Computed values

* Pd6Cu6In2Sn (C2/m): SOGGA (remark: doubtful: it includes the strain energy of another functional's geometry) ΔE_mix vs. C2/m Pd2Cu2Sn and C2/m Pd2Cu2In 0.484 meV atom⁻¹